Simulation summary

[mBEEF] ZrNi4In (space group F-43m): mean density of states in a window of roughly ±0.4 eV centred on EF = 0.789 states/eV per atom
[r2SCAN] IrV11 (space group No. 12), neutral vanadium vacancy (site 2 of 5), 24-atom cell, V-rich growth conditions: formation enthalpy = 3.09 eV
[PET-OMat-S (machine-learned potential)] AlIrMnNb (space group No. 216): average volume per atom = 14.4 Å³ per atom
[rVV10] GaInSe3 (space group No. 11), atomically thin sheet, thickness of 2 layers: hole effective mass (harmonic mean over directions) = 0.412 m0
[PET-OMat-S (machine-learned potential)] Ga3Nb3Ti7Sb3 (space group No. 189), neutral antimony vacancy, 32-atom supercell, referenced to the pure elements: formation enthalpy = 3.51 eV
[r2SCAN+rVV10] MoW3S2Se6 (space group No. 8), niobium-on-tungsten substitution (next to 6 Se), on 1 of 6 sublattice sites: substitution energy E_sub = -0.89 eV
[HSE06] SnGe4S4Te (space group No. 160), (11-20) slab, 7.8 Å thin film: EA = 3.81 eV
[rVV10] ZrHf3S7Se (space group No. 6), neutral sulfur vacancy (site 4 of 7), 24-atom host supercell: computed energy gap between occupied and unoccupied states = 0.000 eV
[HSE06] Sn3Si13 (space group No. 6): computed largest eigenvalue gap in the neighborhood of the Fermi level = 0.475 eV, computed energy gap between occupied and unoccupied states = 0.475 eV
[WC] Sc2Ti2Sn2N (space group I4/mmm): mean density of states in a window of roughly ±0.2 eV centred on EF = 0.748 states/eV per atom
[PBEsol] GaIr2Ti8 (space group No. 12), (110) slab, 12.3 Å thin film: computed bandgap = 0.00 eV
[r2SCAN] SnPb4HgSe6 (space group C2): average volume per atom = 28.3 Å³ per atom
[HSE06] BiInO2 (space group No. 166): mean density of states in a window of roughly ±0.2 eV centred on EF = 0.119 states/eV per atom
[HSE06] BiAlSr2O6 (space group No. 14), neutral oxygen vacancy (site 2 of 3), 40-atom host supercell: average outward breathing displacement of the defect's nearest neighbours = 0.028 Å, maximum atomic displacement in the host lattice = 0.276 Å
[N12-SX] VNbNa2S4 (space group No. 187), neutral sulfur vacancy (3-fold site), 32-atom host supercell (remark: doubtful: a label or description may not fit the structure that was computed): computed energy gap between occupied and unoccupied states = 0.198 eV, total spin moment ms of the cell = 4 Bohr magnetons, maximum atom-resolved spin moment = 1.626 Bohr magnetons
[vdW-DF] W3Si5C8 (space group No. 8), neutral silicon-on-carbon antisite defect (site 4 of 8), 32-atom supercell, referenced to the pure elements (remark: doubtful: it includes the strain energy of another functional's geometry): formation enthalpy = 3.16 eV
[r2SCAN] PdTi, (010)-oriented slab, thickness ≈ 11 Å, indices referred to the ordered cell, Pt substituted for the outermost Pd: mean density of states in a window of roughly ±0.2 eV centred on EF = 1.013 states/eV per atom
[r2SCAN+rVV10] Pd2Ta (space group No. 71), iron-on-palladium substitution, on 1 of 18 sublattice sites: mean density of states in a window of roughly ±0.4 eV centred on EF = 0.600 states/eV per atom, spin polarisation of the electronic states near the Fermi level = -8.73 %, total spin moment ms of the cell = 2.587 Bohr magnetons, maximum atom-resolved spin moment = 2.896 Bohr magnetons
[HSE06] BaGaTaO5 (space group C2/c), Cd substituting for Ga, 1 in 4: computed largest eigenvalue gap in the neighborhood of the Fermi level = 2.785 eV, computed energy gap between occupied and unoccupied states = 2.110 eV, total spin moment ms of the cell = 1 Bohr magnetons, maximum atom-resolved spin moment = 0.633 Bohr magnetons
[LDA] InAl2As3 (space group P3m1), neutral As vacancy (site 3 of 6), 36-atom cell (remark: doubtful): total spin moment ms of the cell = 0.227 Bohr magnetons, maximum atom-resolved spin moment = 0.013 Bohr magnetons
[PBEsol+D3] SrAu2SiSe4 (space group I222) (remark: doubtful: it includes the strain energy of another functional's geometry): enthalpy of formation = -0.63 eV atom⁻¹
[HSE06] Zn2HgTe3 (space group No. 9), (010) slab, 6.6 Å thin film: E_vac − E_VBM = 5.62 eV
[mTASK] InZnLaCa (space group No. 216): mean density of states in a window of roughly ±0.4 eV centred on EF = 0.416 states/eV per atom
[PET-OMat-S (machine-learned potential)] Al6Rh5Ru (space group No. 71): enthalpy of formation = -1.05 eV atom⁻¹